Within r2SCAN+rVV10, La₅Se₆ (lanthanum selenide) (No. 12) is found to have an interband ε2 (3 eV) of 2.0 and an interband ε2 (5 eV) of 6.9.
Within r2SCAN, BaMg2Ga (P4/nmm) is found to have an interband ε2 (3 eV) of 8.7 and an interband ε2 (5 eV) of 2.9.
Within r2SCAN, MgAg₄ intermetallic (No. 12) is found to have an interband ε2 (3 eV) of 3.9 and an interband ε2 (5 eV) of 3.5.
Zr3Ta2C5 (R-3m) was studied in r2SCAN, where its interband ε2 (0.5 eV) equals 39, its interband ε2 (0.75 eV) equals 14, its interband ε2 (1 eV) equals 8.8, its interband ε2 (1.25 eV) equals 6.7, its interband ε2 (1.5 eV) equals 5.7 and its interband ε2 (2 eV) equals 5.6.
ScAu5Zn4 (P4/mmm) was studied in r2SCAN, where its interband ε2 (0.5 eV) equals 156, its interband ε2 (0.75 eV) equals 54, its interband ε2 (1 eV) equals 26, its interband ε2 (1.25 eV) equals 14, its interband ε2 (1.5 eV) equals 9.7 and its interband ε2 (2 eV) equals 12.
WPd₂Pt₃ intermetallic (No. 10) was studied in r2SCAN, where its interband ε2 (3 eV) equals 17 and its interband ε2 (5 eV) equals 6.7.
Within r2SCAN, ZrRh₅Al₄ intermetallic (No. 123) is found to have an interband ε2 (3 eV) of 12 and an interband ε2 (5 eV) of 7.5.
Within r2SCAN+rVV10, AgSb2 (P-3m1) is found to have an interband ε2 (0.5 eV) of 20, an interband ε2 (0.75 eV) of 37, an interband ε2 (1 eV) of 25, an interband ε2 (1.25 eV) of 36, an interband ε2 (1.5 eV) of 40 and an interband ε2 (2 eV) of 44.
Within r2SCAN, Mg₂Au₄GaSn intermetallic (No. 166) is found to have an interband ε2 (0.5 eV) of 76, an interband ε2 (0.75 eV) of 73, an interband ε2 (1 eV) of 68, an interband ε2 (1.25 eV) of 65, an interband ε2 (1.5 eV) of 47 and an interband ε2 (2 eV) of 26.
Within r2SCAN, RbCu4P2 (R-3m) is found to have an interband ε2 (0.5 eV) of 8.2, an interband ε2 (0.75 eV) of 5.9, an interband ε2 (1 eV) of 2.6, an interband ε2 (1.25 eV) of 1.1, an interband ε2 (1.5 eV) of 0.97 and an interband ε2 (2 eV) of 6.7.
Ag2Ga2Bi (I4/mmm) was studied in r2SCAN, where its interband ε2 (0.5 eV) equals 51, its interband ε2 (0.75 eV) equals 41, its interband ε2 (1 eV) equals 37, its interband ε2 (1.25 eV) equals 41, its interband ε2 (1.5 eV) equals 36 and its interband ε2 (2 eV) equals 24.
Within r2SCAN+rVV10, BaYSe₂ (barium yttrium selenide) (No. 166) is found to have an interband ε2 (3 eV) of 0.38 and an interband ε2 (5 eV) of 5.6.